Calculated properties

1. SiF4 on rutile TiO2(110) with a fluorinated surface of 5.2 terminal and 5.2 bridging F per nm², adsorbed without dissociation, 0.87/nm²: r2SCAN+rVV10 (remark: the surface is metastable, as it has a lower form) minimum nonbonded Si(ads)···F(surf) distance 2.90 angstrom, largest change in silicon-fluorine bond length on adsorption 0.005 angstrom
2. SiHCl3 at the β-Si3N4(0001) surface with F and NH densities of 6.0 and 6.0 per nm², adsorbed without dissociation, 0.67/nm²: r2SCAN+rVV10 minimum nonbonded Si(ads)···F(surf) distance 3.08 angstrom, largest change in silicon-hydrogen bond length on adsorption -0.013 angstrom, largest change in silicon-chlorine bond length on adsorption 0.008 angstrom
3. SiF2 adsorbed on fluorinated α-Al2O3(0001), with 15.3 bridging F per nm², coverage 0.73 per nm², intact: r2SCAN+rVV10 minimum nonbonded Si(ads)···F(surf) distance 3.19 angstrom, largest change in silicon-fluorine bond length on adsorption 0.003 angstrom